Simulation summary

We ran G0W0@r2SCAN + r2SCAN+rVV10 relaxation energies on Cl on As's site in Al2SbAs (P-4m2) (an ordered alloy) (remark: spin-orbit coupling matters here, and is left out; not converged with the cell's size; not checked against measurements) and found that its (2+/0) CTL above the VBM is 0.79 eV. We ran LAK on r2SCAN geometries on an O atom (bonded to 2 In and 2 Zn; 3.14 Å from the defect) at an O vacancy holding one H (charge +1; as H on metal; the missing O was bonded to 3 In and 1 Zn; nearest metals In at 2.0 Å, In at 2.3 Å, Zn at 2.6 Å, In at 2.7 Å and In at 3.6 Å) in amorphous In-Zn oxide (In:Zn = 1:3) (remark: such values missed their lab check; a learned potential made the glass) and found that its ¹⁷O QCC (C_Q) is 2.55 MHz. We ran r2SCAN+rVV10 on the etch step SOCl2(g) → Cl (on 2 La) + SOCl (on 1 La and 1 O), with the surface's La-O formed (SOCl2 breaking its S-Cl bond) on clean hexagonal La2O3(0001) (1.20 nm² cell) (remark: the saddle covers only a later part of the step) and found that its transition-state shift in the cell's outward dipole moment, referenced to the surface before the step is -1.23 e Å. When Ga at the As site near the In0.5Ga0.5As(110) interface with Al2O3 on top (9.1 Å into the In0.5Ga0.5As from interface 2, the lower (110) face of In0.5Ga0.5As against Al2O3, at a site bonded to 2 Ga + 2 In) is calculated with hybrid DFT (HSE06) (remark: one site in one model), the spin-only total magnetic moment of the supercell, charge state -2 is 0.00 Bohr magnetons, the nearest-neighbour distance of the Ga atom (Ga–Ga), q = -2 is 2.390 angstrom and the IAO partial charge on Ga (charge state -2) is -0.46 e. We ran binary-encounter-Bethe (BEB) theory on G0W0 levels//ωB97X-D3(BJ) on gaseous TaCl3(NH2) (name: amidotrichlorotantalum) (remark: not checked against measurements) and found that its total electron-impact ionization cross section at 8 eV is 0.124 Å², its total electron-impact ionization cross section at 10 eV is 0.379 Å², its total electron-impact ionization cross section at 12 eV is 0.754 Å², its total electron-impact ionization cross section at 15 eV is 3.16 Å², its total electron-impact ionization cross section at 20 eV is 7.60 Å² and its total electron-impact ionization cross section at 30 eV is 13.2 Å². We ran DFT (PBEsol) on B diffusion in bulk Mo (remark: the same calculation in r2SCAN missed its lab check) and found that its hopping barrier of interstitial B is 1.24 eV. We ran HSE06 on r2SCAN geometries on an In atom (bonded to 6 O; 3.34 Å from the defect) at interstitial H (charge -1; as H on metal; nearest metals Ga at 1.6 Å, In at 2.0 Å, In at 3.3 Å, Ga at 3.4 Å and Ga at 3.5 Å) in amorphous oxide of In and Ga in the atomic ratio 1:5 (remark: such values missed their lab check, which had only other elements; a learned potential made the glass; usually not the lowest form at this charge) and found that its ¹¹⁵In quadrupolar coupling constant C_Q is -146 MHz. When B on W's site in amorphous Ta40W35Si25 (mean over sites) is calculated with RPBE on r2SCAN geometries (remark: not checked against measurements; a learned potential made the glass; some hops don't start from their lowest state; only 2 sites gave a value; sites were chosen for an easy hop of the host's atom), the energy barrier for hopping into an adjacent W vacancy is 0.96 eV. When the reaction [VO2(OH)2]⁻ + C6H8O7 ⇌ [VO(C6H5O7)(OH)(H2O)]⁻ + H2O in aqueous solution (ligand, in any protonation state: citrate) is calculated with PBE0-D3(BJ)/SMD//B3LYP-D4 with 12 explicit outer waters (remark: not checked against measurements, and ωB97M-V/SMD's mean absolute error on binding constants is 2.5 log units), the decimal logarithm of the equilibrium constant K at 25 °C is 0.4. When polar orthorhombic (Pca21) HfO2 with N on 3.12% of the anion sites and compensating vacancies on 1.56% of the O sites ((001) film at -2% biaxial strain, Hf32O61N2 cell, uniform polarization reversal with oxygen crossing the cation planes, through Pbcm) is calculated with HSE06 on r2SCAN+rVV10 geometries, the computed bandgap (at the transition state) is 4.38 eV. When the Ge_Al–S_N center in aluminium nitride (AlN) (charge -1, spin 1/2, about Cs symmetry, nucleus: N with 4 Al at 1.81 to 2.03 Å, 2.57 Å from the atom with the most spin) is calculated with hybrid DFT (HSE06), the ¹⁴N principal hyperfine coupling constant (smallest in magnitude) is 4.43 MHz, the ¹⁴N principal hyperfine coupling constant (middle by magnitude) is 4.98 MHz, the A(¹⁴N) principal value (largest in magnitude) is 9.25 MHz and the core spin-polarisation contribution to the ¹⁴N Fermi contact term is -0.94 MHz. We ran DFT (PBEsol) on diffusion of Cl along the fcc Rh Σ5 (210)[001] symmetric tilt GB (remark: the same calculation in r2SCAN missed its lab check) and found that its substitutional Cl energy relative to the most stable Cl site there is 0.00 eV, its energy of substitutional Cl paired with an Rh-site vacancy, relative to the lowest-energy Cl state there is 0.55 eV and its energy difference between the Cl interstitial or interstitialcy and the most stable state of Cl there is 0.61 eV.